Computed values

zinc-blende BP (F-43m) by the study of doping limits (r2SCAN+rVV10, against HSE06's band edges) → CBM energy minus n-type Fermi-level pinning energy -1.00 eV, E_pin(p-type) − E_VBM -0.96 eV, min(n-type doping limit below CBM, p-type doping limit above VBM) -1.00 eV
LiIn(IO3)4 (P-1) by the study of doping limits (r2SCAN+rVV10, against HSE06's band edges) → CBM energy minus n-type Fermi-level pinning energy 2.04 eV, E_pin(p-type) − E_VBM 2.02 eV
TlBiS2 (R-3m) by the study of doping limits (r2SCAN+rVV10, against HSE06's band edges) → CBM energy minus n-type Fermi-level pinning energy -0.20 eV, E_pin(p-type) − E_VBM -0.18 eV
TbSbTe3 (R3m) by the study of doping limits (r2SCAN+rVV10, against HSE06's band edges) → CBM energy minus n-type Fermi-level pinning energy 0.59 eV, E_pin(p-type) − E_VBM -0.18 eV, min(n-type doping limit below CBM, p-type doping limit above VBM) -0.18 eV
Na2MgTe2 (Ibam) by the study of doping limits (r2SCAN, against HSE06's band edges) → CBM energy minus n-type Fermi-level pinning energy 0.337 eV
stannite-type CuZn2InS4 by the study of doping limits (r2SCAN, against HSE06's band edges) → CBM energy minus n-type Fermi-level pinning energy 0.44 eV, E_pin(p-type) − E_VBM 0.43 eV
Cu2CdGeTeS3 (Cm) by the study of doping limits (r2SCAN, against HSE06's band edges) → CBM energy minus n-type Fermi-level pinning energy 0.45 eV, E_pin(p-type) − E_VBM 0.14 eV, higher of the two doping limits, each measured into the gap from its band edge 0.45 eV
RbSrBO3 (P63/mmc) by the study of doping limits (r2SCAN, against HSE06's band edges) → CBM energy minus n-type Fermi-level pinning energy 1.75 eV, E_pin(p-type) − E_VBM 0.73 eV
Cu2BeSnTe4 (I-4) by the study of doping limits (r2SCAN, against HSE06's band edges) → CBM energy minus n-type Fermi-level pinning energy 0.28 eV, E_pin(p-type) − E_VBM -0.15 eV, higher of the two doping limits, each measured into the gap from its band edge 0.28 eV
PbPr2Se4 (I-42d) by the study of doping limits (r2SCAN+rVV10, against HSE06's band edges) → CBM energy minus n-type Fermi-level pinning energy 0.63 eV, E_pin(p-type) − E_VBM 1.33 eV, higher of the two doping limits, each measured into the gap from its band edge 1.33 eV
MgSc2S4 (Fd-3m) by the study of doping limits (r2SCAN+rVV10, against HSE06's band edges) → CBM energy minus n-type Fermi-level pinning energy -0.15 eV, E_pin(p-type) − E_VBM 0.41 eV, min(n-type doping limit below CBM, p-type doping limit above VBM) -0.15 eV
Al2GeSe (I-42d) by the study of doping limits (r2SCAN+rVV10, against HSE06's band edges) → CBM energy minus n-type Fermi-level pinning energy 0.24 eV, E_pin(p-type) − E_VBM 0.36 eV
Sr2Zn3O5 (Immm) by the study of doping limits (r2SCAN, against HSE06's band edges) → CBM energy minus n-type Fermi-level pinning energy -0.37 eV, E_pin(p-type) − E_VBM 0.37 eV, min(n-type doping limit below CBM, p-type doping limit above VBM) -0.37 eV
beta-NaFeO2-type MgSiN2 by the study of doping limits (r2SCAN+rVV10, against HSE06's band edges) → CBM energy minus n-type Fermi-level pinning energy 0.83 eV, E_pin(p-type) − E_VBM 0.63 eV
Sb2TeSe2 (R-3m) by the study of doping limits (r2SCAN+rVV10, against HSE06's band edges) → CBM energy minus n-type Fermi-level pinning energy 0.37 eV, E_pin(p-type) − E_VBM -0.16 eV
BeCdSn2As4 (I-42m) by the study of doping limits (r2SCAN+rVV10, against HSE06's band edges) → CBM energy minus n-type Fermi-level pinning energy -0.49 eV, E_pin(p-type) − E_VBM 0.01 eV